[r2SCAN+rVV10] α-cristobalite SiO2(101) with a single-silanol density of 4.9 nm⁻², band of the antisymmetric N-C stretch of CH3 bonded to N (mixed with the rock of CH3 bonded to N; the 3rd highest in wavenumber of 3 such; one mode per cell) at the reacting site after the step Hf-O-H* + SiH(NMe2)3 → Hf-O-SiH(NMe2)2* + HNMe2 (earlier: HfCl4 binds at O-H and loses Cl as HCl, then H2O replaces the grafted group's Cl with OH, releasing HCl (three times)), lateral cell size 1.6 nm² (remark: such values missed their lab check in r2SCAN+rVV10; the product may have lower forms): harmonic wavenumber = 1066 cm-1, harmonic wavenumber with D in place of H = 833 cm-1